First-principles data

θ-CuAl2 [I4/mcm]; PBE; heat of formation -0.16 eV/atom [expt.: formation enthalpy -9.75 kcal/mol (298 K)]
KHg2-type SrAl₂; r2SCAN; mass per unit volume 3.12 g/cm^3; signed distance to the hull of all other phases (positive above) -9 meV/atom; energy of cohesion 3.29 eV/atom; total density of states (TDOS) at E_F 0.17 per eV per atom [expt.: density 3.12 g/cm³ (orthorhombic)]